Simulation summary

Q: What does r²SCAN+rVV10//rev-vdW-DF2 give for CHOH* on O-precovered Ru(0001), 9.8 O nm⁻² (1.02 nm² cell) (remark: the same calculation in rev-vdW-DF2 missed its lab check on clean surfaces; an adsorbed state may be short-lived)?
A: The change in adsorption energy from the clean surface (positive if weaker) is 0.22 eV.

Task: estimate the RPBE//rev-vdW-DF2 result for N(CH3)2* on C-precovered Mo(321), 7.2 C nm⁻² (1.67 nm² cell) (remark: the same calculation in rev-vdW-DF2 missed its lab check on clean surfaces; the surface itself rearranges; the clean surface's cell may differ in width).
Answer: change in adsorption energy from the clean surface (positive if weaker) -0.42 eV

Task: estimate the optB88-vdW//rev-vdW-DF2 result for SiHCl2 adsorbed on the Cl-precovered (8.1 nm⁻²), Si-terminated (112) surface of tetragonal MoSi2 (1.24 nm² cell) (remark: the same calculation in rev-vdW-DF2 missed its lab check on clean surfaces; the surface itself rearranges; the layer rearranges into a lower form than its reference; an adsorbed state may be short-lived; the layer has a lower arrangement that the search missed; may include a further rebuilding of the surface).
Answer: change in adsorption energy from the clean surface (positive if weaker) 1.65 eV

Q: What does r²SCAN+rVV10//rev-vdW-DF2 give for Ni(CO)4 on the Ni-terminated (100) surface of δ-Ni2Si (axes b < a < c) bearing 4.8 I atoms per nm² (1.05 nm² cell) (remark: the same calculation in rev-vdW-DF2 missed its lab check on clean surfaces; the layer rearranges into a higher form than its reference, and a lower one may exist; it may split as it lands; an adsorbed state may be short-lived)?
A: The change in adsorption energy from the clean surface (positive if weaker) is -0.19 eV.

Task: estimate the rev-vdW-DF2 result for CH2CCC on Ni/Si-terminated NiSi(111) with 13.0 preadsorbed Si atoms per nm² (1.16 nm² cell) (remark: this method missed its lab check on clean surfaces; the surface itself rearranges; the clean surface was searched harder than the layer).
Answer: change in adsorption energy from the clean surface (positive if weaker) 1.13 eV

Task: estimate the optB88-vdW//rev-vdW-DF2 result for C2 adsorbed on Al/Co-terminated CoAl(110) precovered with 14.3 Al per nm² (0.91 nm² cell) (remark: the same calculation in rev-vdW-DF2 missed its lab check on clean surfaces; an adsorbed state may be short-lived; the program warned about an electronic state).
Answer: change in adsorption energy from the clean surface (positive if weaker) 0.25 eV

Task: estimate the optB88-vdW//rev-vdW-DF2 result for N2H4 adsorbed on Rh(211) precovered with 1.7 (Cp) per nm² (1.78 nm² cell) (remark: the same calculation in rev-vdW-DF2 missed its lab check on clean surfaces; the search may have missed a lower arrangement of the layer; the clean surface's cell may differ in width).
Answer: change in adsorption energy from the clean surface (positive if weaker) 0.31 eV

Task: estimate the optB88-vdW//rev-vdW-DF2 result for Cu(hfac)(cod) adsorbed on Al-terminated θ-CuAl2(001) precovered with 3.8 C2H5 per nm² (1.83 nm² cell, cod: 1,5-cyclooctadiene, hfac: hexafluoroacetylacetonate) (remark: the same calculation in rev-vdW-DF2 missed its lab check on clean surfaces; the layer rearranges into a higher form than its reference, and a lower one may exist; an adsorbed state may be short-lived; it may split as it lands; a bond is so stretched that an adsorbate may be little more than its pieces; the clean surface was searched harder than the layer; it binds differently on the clean surface).
Answer: change in adsorption energy from the clean surface (positive if weaker) 0.73 eV

Task: estimate the r²SCAN+rVV10//rev-vdW-DF2 result for Si3H8 adsorbed on Si-terminated Mo3Si(110) precovered with 7.4 Br per nm² (1.35 nm² cell) (remark: the same calculation in rev-vdW-DF2 missed its lab check on clean surfaces; it may split as it lands; it binds differently on the clean surface).
Answer: change in adsorption energy from the clean surface (positive if weaker) 1.86 eV

Task: estimate the rev-vdW-DF2 result for AlH(CH3) adsorbed on Al/Ni-terminated NiAl(110) precovered with 2.4 dmap per nm² (1.64 nm² cell, dmap: 1-dimethylamino-2-propoxide) (remark: this method missed its lab check on clean surfaces; the layer has a lower arrangement that the search missed; the clean surface's cell may differ in width).
Answer: change in adsorption energy from the clean surface (positive if weaker) -0.60 eV

Q: What does r²SCAN+rVV10//rev-vdW-DF2 give for Ti(N(CH3)2)3Cp adsorbed on Si-terminated C54-TiSi2(111) precovered with 4.4 I per nm² (1.82 nm² cell) (remark: the same calculation in rev-vdW-DF2 missed its lab check on clean surfaces; it binds differently on the clean surface)?
A: The change in adsorption energy from the clean surface (positive if weaker) is 0.76 eV.

Task: estimate the rev-vdW-DF2 result for HCl adsorbed on Si-terminated NiSi2(111) precovered with 15.6 Ni per nm² (1.15 nm² cell) (remark: this method missed its lab check on clean surfaces; it binds differently on the clean surface).
Answer: change in adsorption energy from the clean surface (positive if weaker) -0.21 eV